InBSb2 (P-4m2) by r2SCAN -> cell volume per atom 26.0 Å³ per atom